At the PBE level, tetragonal LaNi2B2C (space group #139) shows a volume of 11.8 Å³ per atom.
At the HSE06+D3 level, monoclinic Bi2AlS4Br (space group #12) shows a volume of 22.3 Å³ per atom.
At the PBE level, W4GeTe (space group Pmma) shows a volume of 19.2 Å³ per atom.
According to r2SCAN, Pb2Y2O7 (space group Fd-3m) has a volume of 13.8 Å³ per atom.